Q: What does DFT-r2SCAN give for a neutral Pt vacancy (site 1 of 4) in Ti2Pt9Ge (P4/mmm) (24-atom cell)?
A: The mean outward shift of the defect site's first shell of neighbours is -0.035 Å and the largest shift of a host atom is 0.074 Å.